At the DFT (PBEsol) level, BaAuZn2Ga (space group Fmm2) shows a volume of 21.5 Å^3/atom.